At the r2SCAN on an unrelaxed geometry taken from a crystal level, gaseous Cu(C9H13N2)2 (C9H13N2 has SMILES C(=C1CCC[N-]1)C1=NCCC1) (from the crystal with space group C2/c, 4 formula units per primitive cell) shows an energy of the S = 3/2 state relative to the S = 1/2 state of 257 kJ/mol. According to HSE06 on r2SCAN geometries, an O atom (bonded to 2 In and 1 Ga at 1.80 to 2.14 Å) in a-In–Ga–Zn–O with cation ratio In:Ga:Zn = 2:1:1 (defect-free quenched configuration #2) (remark: such values missed their lab check; a learned potential made the glass) has an electric quadrupole coupling constant C_Q of the O-17 nucleus of 5.00 MHz. According to ωB97M-V/SMD//B3LYP-D4, the fifth transition state in the aqueous cleavage of the Si-N bond of Si(NHSiH3)3-NH2 (a cluster model of silicon nitride) by HF with H3PO4 (3 further explicit waters, etchant at 1 mol/L, its parts already together, associative path; at this point: H transfer) has a Wiberg bond order (WBO) of the silicon–nitrogen bond to the leaving group of 0.44, an IAO partial charge of the central Si of 1.75 e and an IAO atomic charge on the departing N atom of -0.76 e. According to ωB97M-V//ωB97X-D3(BJ), the gas-phase dissociation RuCpH⁻ → RuCp⁻ + H (remark: not checked against measurements; a ground state's spin is unsure) has a dissociation energy at 0 K of 3.24 eV. At the DD-r2SCAN + one-dimensional multiphonon theory with HSE06 coupling level, germanium on the silicon site in beta-silicon nitride (μ_tot(q = -1) = 1 μB, μ_tot(q = -2) = 0 μB) (remark: one charge is never the lowest (negative U); it has rearranged away from the named sites; one vibration describes it poorly; such values missed their lab check badly, and real capture can be far faster) shows a direct multiphonon electron capture cross-section at 300 K, charge state -1 of 3.1e-19 cm². At the LDA level, polar orthorhombic (Pca21) ZrO2 with Er on 6.25% of the cation sites and compensating vacancies on 1.56% of the O sites ((001)-oriented film, ε = -2% (biaxial), one Zr30Er2O63 special quasirandom structure, monodomain, x1 along the long cell axis, x3 along P referenced to fluorite) (remark: not checked against measurements) shows a piezoelectric coefficient e31 of 0.06 C/m2, a piezoelectric coefficient e32 of -1.93 C/m2, a piezoelectric coefficient e15 of 0.11 C/m2 and a piezoelectric coefficient e24 of 0.93 C/m2. At the HSE06 level, interstitial-type H defect near the interface of an orthorhombic Hf0.5Zr0.5O2(100) layer on non-crystalline SiO2 (4.1 Å into the orthorhombic Hf0.5Zr0.5O2 from interface 1, bonded to 1 O at charge +1, bonded to 1 Hf + 1 Zr at charge -1, Fermi level at the VBM of orthorhombic Hf0.5Zr0.5O2, against H2 molecules) (remark: one site in one model; the H stays a proton, with its electrons on the stack's own atoms; not checked against measurements) shows a formation energy of the defect with charge q = 0 of 2.44 eV. At the PBEsol on r2SCAN geometries level, interstitial N at the intrinsic stacking fault on (111) in Pt (Fm-3m) (remark: not checked against measurements) shows a ΔE_seg, most favourable site in the fault, negative values favouring segregation of -0.192 eV. At the rev-vdW-DF2 level, cyclo[C(CHC)CHCHCHCHCH](ads) on Mo(111) shows a closest C(ads)–Mo(surf) contact of 2.10 Å and a longest C-C bond length in the adsorbate of 1.50 Å. At the r2SCAN+rVV10 level, tetragonal P42/nmc Hf0.5Zr0.5O2 co-doped with Ga on 6.25% of cation sites and F on 3.12% of anion sites (cell and ions relaxed to zero stress, single Hf15Zr15Ga2O62F2 SQS cell) shows an ECN(O) of 3.2, an average length of bonds to O of 2.116 Å, an ECN(F) of 2.5 and an average length of bonds to F of 2.181 Å. At the rev-vdW-DF2 level, dissociation of adsorbed SiFI3 into SiI3* and F* on Si-terminated NbSi2(10-12) (remark: this method missed its lab check; the path may rise further; only an estimate, as no saddle converged) shows a reaction barrier measured from the adsorbed reactant of 0.32 eV and an apparent activation barrier, referenced to the gas-phase reactant of -0.44 eV. According to r2SCAN+rVV10, a free-standing (010) film of 6 cation layers cut from polar orthorhombic (Pca21) Hf0.5Zr0.5O2 (polar axis c, Hf and Zr in alternate planes, with 2 × (O replaced by NH) on each face per 27 Å² cell) (remark: not checked against measurements; sensitive to the arrangement of H; the k-mesh can miss a band edge) has a mean IE of the two faces of 5.64 eV, a mean electron affinity of the two faces of 1.93 eV and a calculated bandgap energy (counting any surface states) of 3.7 eV.